crystal  symmetry  functional  result
EuGaSn  No. 194  DFT (r2SCAN)  states at the Fermi level per eV per atom of its element (Eu 5d) 0.27; states at the Fermi level per eV per atom of its element (Eu 4f) 0.14; states at the Fermi level per eV per atom of its element (Ga 4s) 0.041; states at the Fermi level per eV per atom of its element (Ga 4p) 0.10; states at the Fermi level per eV per atom of its element (Sn 5s) 0.013; states at the Fermi level per eV per atom of its element (Sn 5p) 0.076
PaCo2Ni  No. 123  DFT (r2SCAN)  states at the Fermi level 0.62 per eV per atom
Tl3PaU2Te6  C2/m  r2SCAN+rVV10  formation energy -0.80 eV per atom
Ba2SnSe2S2  No. 11  r2SCAN+rVV10  band centre from the valence band top (filled shells, Se 4p) -1.52 eV; electrons per atom (filled shells, S 3p) 5.0; band centre from the valence band top (filled shells, S 3p) -1.94 eV
KNiBr3  Pnma  r2SCAN+U+rVV10  electron mass (along b) 2.6 m_e
Ag2MgSiS4  No. 121  DFT (r2SCAN)  hole mass (in the ab plane) 0.97 m_e; hole mass (along c) 30 m_e
Ba3CeZrS6  No. 167  hybrid DFT (HSE06)  calculated least direct gap 0.83 eV
EuZnAsF  No. 129  r2SCAN shifted to the HSE06 gap  refractive index at long wavelengths 2.95; electronic permittivity 8.68; refractive index at 589 nm 3.01; birefringence at long wavelengths 0.293; birefringence at 589 nm 0.141; onset of direct absorption at 1 per μm 1.42 eV
Cs3PrPm2S6  No. 12  r2SCAN+rVV10 shifted to the HSE06 gap  refractive index at 589 nm (perpendicular to the ab plane) 2.22; refractive index at 589 nm (along a) 2.32; refractive index at 589 nm (along b) 2.32
Ce2SbS5Br  No. 14  DFT (r2SCAN)  mean Bader basin volume (Ce) 20.2 Å³; mean Bader basin volume (Sb) 22.1 Å³; mean Bader basin volume (S) 25.3 Å³; mean Bader basin volume (Br) 31.0 Å³
K2Cu2HgCl6  No. 12  r2SCAN+rVV10  electron density of states mass 0.58 m_e; effective density of conduction states at 300 K 1.1e+19 per cm³; distance to the next conduction band 3.07 eV; hole mass 2.3 m_e; hole density of states mass 2.9 m_e; effective density of valence states at 300 K 1.2e+20 per cm³
Rb2Sc2NpS6  No. 12  r2SCAN+rVV10  electron mass (along a) 2.5 m_e; electron mass (along b) 3.6 m_e
KHPo  No. 6  r2SCAN+rVV10  absorption of a small sphere in water (400 to 700 nm) 27 μm²/μm³; absorption of a small sphere in water (700 to 1350 nm) 1.0 μm²/μm³
Mg14CoGa  No. 38  DFT (r2SCAN)  mean Bader charge (Co) -3.70 e; mean Bader charge (Ga) -2.79 e
Rb2(AsF6)F2  No. 12  DFT (r2SCAN)  distance to the next valence band of its spin 0.23 eV; distance to the valence top of the other spin 0.48 eV
K2Cr2AsSe6  No. 12  r2SCAN+rVV10  magnetisation 0.21 T